DFT results

a-InGaZnO4 (6.9 OH/nm²), surface Ga atom (bonded to 4 O, and to Cl of the adsorbate; 2.0 Å below the adsorbate-free surface's top heavy atom) beside reacted SiCl4 (split into Cl3Si (on O) and Cl (on Ga)), 0.86 nm⁻² coverage by PBEsol ΔSCF on r²SCAN+rVV10 geometries (remark: its lab check passed, but had no case like this; one small patch, and a learned potential made the glass; the surface is metastable, as it has a lower form; its calibration, in a metal, may not carry over; other products may be lower) → Ga 2p3/2 XPS binding energy referred to the vacuum level of the surface before adsorption and calibrated to a single measured peak 1121.76 eV